Simulation summary

rev-vdW-DF2 run on RuCl4(ads) on Al-precovered Ru(0001) with an Al areal density of 13.8 × 10^14 cm⁻², supercell area of 1.02 nm² finished: nearest-neighbour Ru_ads–Al_surf distance = 2.39 Å, nearest-neighbour Cl_ads–Al_surf distance = 2.40 Å, largest Ru-Cl bond length inside the adsorbate = 2.43 Å